DFT results

1. Ru<sub>3</sub>Co<sub>2</sub>Rh<sub>3</sub> (Pmm2), at 7.5 GPa: GGA-PBEsol volume 12 Å³ per atom